Calculated properties

Zr<sub>4</sub>C<sub>3</sub>N (P4/mmm) by PBEsol (remark: doubtful: two programs disagree under PBEsol) → bulk modulus 245 GPa
Nb<sub>2</sub>PtS<sub>4</sub>Se<sub>2</sub> (C2/m) by rVV10 → bulk modulus 44 GPa
NaFe2BiO6 (R3) by SevenNet-0 (machine-learned potential) (remark: doubtful: it relaxed to a cell whose proportions differ from the given one's by over 8%) → bulk modulus 111 GPa
InGaSTe (P-3m1) by LDA → bulk modulus 31 GPa